Calculated properties

At the AM05 level, CsRbBrI (P4/mmm) (-2% uniaxial strain along [100]) shows a direction-averaged optical dielectric constant of 2.697 and a n∞ (orientational average) of 1.642. At the r2SCAN level, Heusler Co2FeGe shows a stiffness matrix element C12 of 166.7 GPa, a stiffness matrix element C44 of 136.6 GPa, a maximum local spin moment of 3.143 Bohr magnetons, a Voigt-Reuss-Hill Poisson ratio ν_VRH of 0.291, a polycrystalline longitudinal sound velocity of 6.274 km/s and a transverse elastic wave velocity in the polycrystal of 3.404 km/s.